compound & symmetry & case & functional & remark & result \\
\hline
antiparallel PtS2/GaS heterobilayer with AbbA CbA stacking (PtS2 on top) & - & sites lettered from the bottom, anions in capitals, strained to a common lattice & HSE06 on r²SCAN+rVV10 geometries & not checked against measurements & valence band edge vs. the vacuum level above the top surface (at 0.23 of the way along Γ→K) -6.600 eV; layer-projected weight of the valence band maximum (VBM) on layer 1 from the bottom 54 %; layer-projected weight of the valence band maximum (VBM) on layer 2 from the bottom 46 %; energy of the conduction band bottom at 0.46 of the Γ-to-M distance, measured from the vacuum level above -4.379 eV; fraction of the CBM state localized on layer 1 from the bottom 2 %; fraction of the CBM state localized on layer 2 from the bottom 98 % \\
first intermediate in the aqueous cleavage of the Ti-O bond of Ti(OH)3-OSi(OH)3 (a cluster model of a silicate of Ti) by HCl & - & 3 further explicit waters, etchant at 1 mol/L, its parts already together, a path on which the metal first binds the new group; at this point: with the bond whole and a new group other than water on the metal & ωB97M-V/SMD//B3LYP-D4 & - & Wiberg bond index of the Ti–O bond to the leaving group 0.78; IAO atomic charge at the Ti centre 1.35 e; net atomic charge of the leaving O from IAO population analysis -0.94 e; Ti–Cl Wiberg index for the newly created bond 0.67 \\
amorphous ZrO2 on amorphous Al2O3 & - & O atom (bonded to 1 Al at 1.82 Å and 2 Zr at 2.05 to 2.18 Å; 1.7 Å from the defect's centre; 1.3 Å into the amorphous ZrO2 from the interface) at an O vacancy (charge +1; spin moment 1 μB; 1.7 Å into the amorphous ZrO2 from the interface) in a stack & PBEsol ΔSCF on HSE06 geometries & atoms' shifts narrowly missed their lab check; one small model of the interface; the mean of any spin-split line; includes a wider rearrangement of the stack; the carrier is trapped on other atoms nearby & defect-induced shift in the O 1s binding energy of the same atom -0.20 eV \\
reaction Co(EtCp)2(g) + 2/3 Si3H8(g) → CoSi2(s) + 2 cyclo[C(CHCH3)CHCHCHCH](g) + 11/3 H2(g) & - & - & rev-vdW-DF2 & this method missed its lab check, putting depositions too far uphill & reaction energy without zero-point or thermal corrections 0.12 eV; Δ_rG at 200 °C, p_i = 1 bar for every gas -2.60 eV; Δ_rG at 300 °C, p_i = 1 bar for every gas -3.08 eV; Δ_rG at 400 °C, p_i = 1 bar for every gas -3.57 eV \\
underdense amorphous InGaZnO4 of density 4.75 g/cm³ & - & In atom (neighbours O at 2.05, 2.07, 2.10, 2.18 and 2.28 Å; nearest metal Zn at 3.00 Å; 3.04 Å from the defect) at interstitial H (charge 0; as H on metal; nearest metals Zn at 1.7 Å, In at 2.6 Å, In at 2.8 Å, In at 3.0 Å and Ga at 3.2 Å) & r2SCAN & a learned potential made the glass; the structure isn't a minimum in HSE06; this method's Ga and In couplings were 30 to 70% too small in two measured radicals; the isotropic part lacks core polarization; this form is never the stable one in HSE06 & A_iso(¹¹⁵In) -24.0 MHz; ¹¹⁵In hyperfine coupling tensor principal component (smallest in magnitude) -23.1 MHz; middle eigenvalue of the In-115 hyperfine matrix (ordered by magnitude) -23.6 MHz; largest-magnitude eigenvalue of the In-115 hyperfine matrix -25.3 MHz \\
gallium zinc oxide (amorphous, 2 Ga per 1 Zn) & - & Ga atom (neighbours O at 1.81, 1.83, 1.86 and 1.96 Å; nearest metal Zn at 2.74 Å; 4.65 Å from the defect) at an O vacancy (charge +1; the missing O was bonded to 3 Ga; nearest metals Ga at 1.8 Å, Ga at 1.9 Å, Ga at 2.7 Å, Ga at 3.4 Å and Zn at 3.4 Å) & LAK on r²SCAN geometries & not checked against measurements; a learned potential made the glass; the isotropic part lacks core polarization; this form is never the stable one in HSE06 & A_iso(⁶⁹Ga) 103 MHz; principal value of A(⁶⁹Ga) with the smallest magnitude 99.0 MHz; ⁶⁹Ga hyperfine tensor eigenvalue of second-largest magnitude 100 MHz; largest-magnitude principal value of the ⁶⁹Ga hyperfine tensor 110 MHz \\
SiH2F2 adsorbed on Si-terminated ZrSi2(021) (axes c < a < b) & - & - & rev-vdW-DF2 & - & change in zero-point vibrational energy (ZPVE) upon adsorption 0.02 eV; q_Bader(ads) -0.12 e; work function change upon adsorption at one adsorbate per 0.92 nm² 0.26 eV; harmonic ν_max of the adsorbate 2241 cm⁻¹ \\
SiH2Cl2 + H2O2 → SiH2ClOOH + HCl protolysis transition state in the gas phase & - & singlet path & ωB97X-D3(BJ) & - & r(H–Cl) for the bond being formed 1.66 Å; Mayer bond order between the bond-forming H and Cl atoms 0.41 \\
F–La pair (neutral atoms, isolated) & - & lowest electronic state found, spin-unrestricted & scalar-relativistic r²SCAN & - & ⟨S**2⟩ at r = 1.2 Å 0.82; ⟨S**2⟩ at r = 1.3 Å 0.80; ⟨S**2⟩ at r = 1.4 Å 0.77; ⟨S**2⟩ at r = 1.5 Å 0.76; ⟨S**2⟩ at r = 1.6 Å 0.77 \\
[NiCl2(H2O)4] dissolved in water & - & octahedral, triplet & ωB97M-V/SMD//B3LYP-D4 with no outer waters & - & E_HOMO -9.389 eV; lowest unoccupied molecular orbital (LUMO) energy (state may be diffuse) 0.582 eV; continuum solvation energy -131.3 kJ/mol; molecular dipole moment 9.58 D \\
pseudomorphic Fe on Rh(111) & - & - & RPBE & the same calculation in r2SCAN+rVV10 missed its lab check on wetting; a layer relaxed to another structure in this method & incremental formation energy per atom of layer 2 vs. unstrained bulk metal 0.05 eV; incremental formation energy per atom of layer 3 vs. unstrained bulk metal 0.15 eV \\
bare rutile TiO2(110) & - & ordered monolayer of the thiol C12H26S (R-SH → RS* + H*, R = dodecyl, H* on a surface anion), 3.49 molecules per nm², 2 per cell & BEEF-vdW on rev-vdW-DF2 geometries & this kind of calculation missed its lab check; sensitive to the slab's thickness; such changes were mostly too negative; protons moved, so the layer isn't quite the equation's product & work function shift relative to the uncoated surface, from the vacuum potential step in the absence of band bending -1.14 eV \\
α-Al2O3 & - & Ru(Al), net spin 1 μB at charge -2 and 2 μB at charge -3, in a metastable form at charge -2 & HSE06 & one charge is never the lowest (negative U) & (-2/-3) level relative to the valence band maximum 7.28 eV; (-2/-3) level's depth below the conduction band minimum 0.84 eV \\
monoclinic (P21/c) Hf0.5Zr0.5O2 with Ge on 3.12% of the cation sites & - & stress-free, one quasi-random Zr16Hf15GeO64 cell & LDA & not checked against measurements & shortest axis of the pseudocubic unit cell 5.060 Å; median of the three pseudocubic lattice parameters 5.141 Å; maximum pseudocubic lattice parameter 5.240 Å \\
solid In(tBu)3 & - & molecular crystal, space group P21/c, 4 formula units per primitive cell & rev-vdW-DF2 & this method missed its lab check on differences between like compounds; this functional's sublimation energies depend on the pseudopotentials & electronic energy change on sublimation (no vibrational terms) 94.8 kJ/mol; ΔH_subl at 298 K (est., static energy less 2RT) 89.9 kJ/mol; E_coh (relative to isolated molecules at the in-crystal geometry) 98.1 kJ/mol; molecular relaxation energy (gas-phase minimum minus isolated molecule at its crystal geometry) -3.2 kJ/mol \\
hydroxylated (-111) surface of monoclinic HfO2 with 2.3 terminal and 2.3 bridging OH groups per nm² & - & surface Hf atom (bonded to 6 O, and to N of the adsorbate; 1.6 Å below the adsorbate-free surface's top heavy atom) beside intact adsorbed imidazole, coverage 0.76 per nm² & r²SCAN on r²SCAN+rVV10 geometries & - & ground-state Bader charge of Hf 2.67 e; final-state partial charge on Hf from Bader analysis, including the charge of the core hole 2.81 e \\
indium zinc oxide (amorphous, 1 In per 1 Zn) & - & In atom (neighbours O at 2.11, 2.15, 2.26 and 2.28 Å; H at 1.76 Å; nearest metal Zn at 3.00 Å; 1.76 Å from the defect) at an O vacancy holding one H (charge +1; as H on metal; the missing O was bonded to 3 In and 1 Zn; nearest metals In at 2.0 Å, In at 2.3 Å, In at 2.5 Å, Zn at 2.6 Å and Zn at 2.6 Å) & r2SCAN & such values missed their lab check, which had only other elements; a learned potential made the glass & ¹¹⁵In NQCC (C_Q) -259 MHz; EFG asymmetry parameter η 0.51 \\
amorphous In-Ga-Zn-O (In:Ga:Zn = 2:2:1) & - & Zn atom (bonded to 5 O; 3.03 Å from the defect) at interstitial H (charge +1; as a hydroxyl; nearest metals Ga at 2.3 Å, Ga at 2.5 Å, Ga at 2.5 Å, In at 2.6 Å and Zn at 3.0 Å) & r2SCAN & such values missed their lab check; a learned potential made the glass & ⁶⁷Zn NQCC (C_Q) 12.6 MHz; EFG asymmetry parameter η 0.81 \\
SiBrCH3(a) → CH3(a) + SiBr(a) at the Si-terminated WSi2(112) surface, tetragonal polymorph & - & - & harmonic transition-state theory on optB88-vdW//rev-vdW-DF2 & the same calculation in rev-vdW-DF2 missed its lab check on barriers; a much lower path may exist & log10 of the rate constant of the forward reaction in s⁻¹ at 200 °C -2.4; log10 of the rate constant of the forward reaction in s⁻¹ at 300 °C 0.2; log10 of the rate constant of the forward reaction in s⁻¹ at 400 °C 2.1; log10(k_rev/s⁻¹) at 300 °C, per site at unit coverages -1.1 \\
CH3O(ads) → HCHO(ads) + H(ads) on the Ir(111) surface & - & - & harmonic transition-state theory on r²SCAN+rVV10//rev-vdW-DF2 & the same calculation in rev-vdW-DF2 missed its lab check on barriers & log10 of the rate constant of the forward reaction in s⁻¹ at 200 °C 11.0; log10 of the rate constant of the forward reaction in s⁻¹ at 300 °C 11.3; log10 of the rate constant of the forward reaction in s⁻¹ at 400 °C 11.5; log10(k_rev/s⁻¹) at 300 °C, per site at unit coverages 7.2 \\
W(NtBu)2(NMe2)2 adsorbed on Ru(0001), with a full layer of H in fcc hollows & - & coverage 0.63 per nm², intact & r²SCAN+rVV10 & - & surface distortion energy 0.00 eV; adsorbate distortion energy 0.02 eV; adsorbate-surface interaction energy relative to the deformed fragments -1.02 eV; nonlocal dispersion component of E_ads -0.85 eV \\
Ag at the Σ19 (116)[1-10] symmetric tilt grain boundary in bcc Mo & - & most stable site, one solute atom per 0.61 nm² & r2SCAN & - & shortest Ag–Mo interatomic distance involving the solute 2.73 Å; Bader charge of the Ag solute -0.38 e; Voronoi volume of the Ag solute 20.4 Å³ \\
W5Si3 & I4/mcm & jump of one matrix silicon atom into an adjacent vacant silicon site, 3.33 Å jump with fractional vector -0.16, -0.16, -0.5, from the 8h Si site to an equivalent one & PBEsol & not checked against measurements & energy barrier E_b 2.74 eV \\
single Ru adatom on clean InAs(110) & - & - & HSE06//r²SCAN+rVV10 & the same calculation in r2SCAN+rVV10 missed its lab check on barriers; the adatom is metastable, as it's lower once it enters or rearranges the surface; it may sink or react before it hops; functionals disagree on its spin & E_a for hopping along the fast-diffusion direction 0.685 eV \\
Zr7As4 & C2/m & r2SCAN structure, axes b < c < a & r²SCAN + SOC + Boltzmann transport with a constant mean free path & the same calculation in r2SCAN missed its lab check; a component's sign depends on the scattering that is assumed; so anisotropic that a polycrystal's value can lie far from the mean & direction-averaged ordinary low-field Hall coefficient R_H at 295 K (negative for electrons) 1.87 ×10⁻¹⁰ m³/C \\
N dopant at the O site of amorphous In-Ga-O with cation ratio In:Ga = 1:5 & - & at an O site originally bonded to Ga at 1.84 Å, Ga at 1.84 Å, Ga at 1.92 Å, Fermi level at the conduction band minimum, against ½N2 and ½O2 & HSE06 & a learned potential made the glass; not checked against measurements, and a related check on crystals missed; a single hole may be bound too weakly; one site in one model & ΔE_f (charge 0) 4.29 eV \\
defect complex of an oxygen vacancy and an added sulfur atom near the a-HfO2/a-In3GaZn2O8 heterointerface & - & 0.1 Å into the amorphous HfO2 from interface 1 & r2SCAN & one site in one model; a lower structure may be missing; includes a wider rearrangement of the stack; not checked against measurements & passivation reaction energy (negative if exothermic) exchanging atoms with orthorhombic S8 (Fermi level at mid-gap of amorphous In3GaZn2O8) 1.50 eV; energy change on passivating with H2S and liberating H2 (negative if exothermic), E_F at mid-gap of amorphous In3GaZn2O8 1.78 eV \\
gaseous NiI⁺ & - & triplet, cation of: nickel monoiodide & ωB97X-D3(BJ) & a ground state's spin is unsure & r(Ni-I) 2.366 Å \\
Cl⁻ + RuCl3⁺ ion-pair channel of gas-phase RuCl4 under electron impact & - & - & ωB97M-V//ωB97X-D3(BJ) & not checked against measurements; a ground state's spin is unsure & minimum energy thermochemically required for the reaction at 0 K 8.51 eV \\
an O vacancy near the interface of amorphous HfO2 on amorphous Al2O3 & - & 1.0 Å into the amorphous Al2O3 from interface 2, at a site bonded to 2 Al + 1 Hf, Fermi level at the VBM of amorphous HfO2, against O2 molecules & r2SCAN & one site in one model; not converged with the cell's size; a lower structure may be missing; not checked against measurements & ΔE_f, charge state +2 0.48 eV \\
gaseous F2 & - & 10 Pa in 100 Pa of N2 & unimolecular rate theory on PBE0-D3(BJ) & the same calculation in ωB97M-V missed its lab check on main-group rates & log10 of the upper-bound overall first-order rate of one-step unimolecular decomposition in s⁻¹ at 100 °C -12.0; log10 of the upper-bound overall first-order rate of one-step unimolecular decomposition in s⁻¹ at 200 °C -8.1; log10 of the upper-bound overall first-order rate of one-step unimolecular decomposition in s⁻¹ at 300 °C -5.5; log10 of the upper-bound overall first-order rate of one-step unimolecular decomposition in s⁻¹ at 400 °C -3.7; T(k_tot,upper = 0.01 s⁻¹) for one-step unimolecular decomposition 530 °C \\
amorphous In2O3 & - & H atom (of a hydroxyl; nearest O at 0.967 and 2.22 Å; its O has In at 2.15 Å (which has 5 O), In at 2.22 Å (5 O), In at 2.44 Å (6 O)) at interstitial H (charge -1; as a hydroxyl; nearest metals In at 2.5 Å, In at 2.5 Å, In at 2.6 Å, In at 2.8 Å and In at 2.8 Å) & r2SCAN & such values missed their lab check, which had only other elements; a learned potential made the glass; it may ionize in a larger cell; metals trap two of the electrons, and in HSE06 such forms are almost never as stable as charge +1; includes a lasting rearrangement of the glass & C_Q (e²qQ/h) of ²H 0.291 MHz; EFG asymmetry parameter η 0.02 \\